Simulation summary

Crystal & System & Method & Remark & Result \\
\hline
polar Pca2₁ ZrO$_{2}$ with cation-site fractions of 6.25% Mg and 6.25% W & zero stress, single Zr$_{28}$Mg$_{2}$W$_{2}$O$_{64}$ SQS, single domain, axis 1 ∥ long axis, axis 3 ∥ P (fluorite reference) & r2SCAN meta-GGA & not checked against measurements & C11 285 GPa; C22 360 GPa; C33 359 GPa; C23 113 GPa; C13 74 GPa; C12 106 GPa \\
Na/Al co-substituted wurtzite ZnO with cation-site fractions of 25% Na and 25% Al & fully relaxed, single Zn$_{24}$Na$_{12}$Al$_{12}$O$_{48}$ SQS, single domain & DFT (PBEsol) & not checked against measurements & C11 150 GPa; C12 83 GPa; C13 76 GPa; C33 148 GPa; C44 36 GPa \\
polar orthorhombic (Pca21) ZrO2 with Ca on 6.25% of the cation sites and Ta on 12.5% of the cation sites & stress-free, one quasi-random Zr26Ta4Ca2O64 cell, single domain, axis 1 the long one and 3 along the polarization as counted from fluorite & r2SCAN meta-GGA & not checked against measurements & C11 307 GPa; C22 371 GPa; C33 371 GPa; C23 125 GPa; C13 96 GPa; C12 118 GPa \\
wurtzite AlN with In on 8.33% of the cation sites and Gd on 8.33% of the cation sites & stress-free, one quasi-random Al40In4Gd4N48 cell, single domain & DFT (PBEsol) & not checked against measurements & C11 316 GPa; C12 132 GPa; C13 109 GPa; C33 305 GPa; C44 88 GPa \\
polar orthorhombic (Pca21) ZrO$_{2}$ with Sn on 6.25% of the cation sites & (001) film, +2% biaxial strain, Zr$_{30}$Sn$_{2}$O$_{64}$ SQS cell, single domain, axis 1 = long axis, axis 3 ∥ P (fluorite reference) & r²SCAN+rVV10 & not checked against measurements & C11 212 GPa; C22 352 GPa; C33 341 GPa; C23 105 GPa; C13 54 GPa; C12 58 GPa \\
polar orthorhombic (Pca21) Hf0.5Zr0.5O2 with Ga on 3.12% of the cation sites and F on 1.56% of the anion sites & stress-free, one quasi-random Zr16Hf15GaO63F cell, single domain, axis 1 the long one and 3 along the polarization as counted from fluorite & HSE06 hybrid DFT & not checked against measurements & C11 341 GPa; C22 402 GPa; C33 403 GPa; C23 130 GPa; C13 96 GPa; C12 128 GPa \\
polar orthorhombic (Pca21) Hf0.5Zr0.5O2 with N on 3.12% of the anion sites and compensating vacancies on 1.56% of the O sites & (111) film at -2% biaxial strain, one quasi-random Hf16Zr16O61N2 cell, single domain, axis 1 the long one and 3 along the polarization as counted from fluorite & DFT (PBEsol) & not checked against measurements & C11 413 GPa; C22 397 GPa; C33 396 GPa; C23 143 GPa; C13 140 GPa; C12 177 GPa \\